Calculated properties

Calculations on ZrCu2Al4 (P21/m) with r2SCAN yield a single-crystal elastic constant C46 of -0.7 GPa.